SnGe11Si2 (Cm), neutral Ge vacancy (site 9 of 11), 42-atom cell by r2SCAN meta-GGA -> average outward displacement of the defect's nearest neighbors -0.320 Å, largest displacement of a host atom 0.514 Å
SnLaMg (#194), neutral point defect V_{Mg}, 36-atom cell by DFT (PBEsol) -> average outward displacement of the defect's nearest neighbors -0.035 Å, largest displacement of a host atom 0.604 Å
LaRh6Si3Sb (P-6m2), neutral Si vacancy, 33-atom cell by r2SCAN meta-GGA -> average outward displacement of the defect's nearest neighbors -0.006 Å, largest displacement of a host atom 0.214 Å
SnPt6Mg (#123), neutral point defect V_{Pt} (next to 4 Mg and 8 Pt), 32-atom cell by r2SCAN meta-GGA -> average outward displacement of the defect's nearest neighbors -0.040 Å, largest displacement of a host atom 0.101 Å